crystal, symmetry, system, method, remark, surface energy [J/m²]
CeRu2P2(100), "I4/mmm, no. 139", slab thickness = 4.0 Å, BLYP, doubtful: it includes the strain energy of another functional's geometry, 0.82
SnGeSeTe, R3m, "(010) surface, 4.2 Å film", HSE06 hybrid DFT, doubtful: it includes the strain energy of another functional's geometry, 0.13
Sc3Ir2Zn(110), "P4/mmm, no. 123", slab thickness = 4.5 Å, SG4, doubtful: it includes the strain energy of another functional's geometry, 1.62
Rb4Hg2O(110), "C2/m, no. 12", slab thickness = 4.1 Å, HISS, doubtful: it includes the strain energy of another functional's geometry, 0.19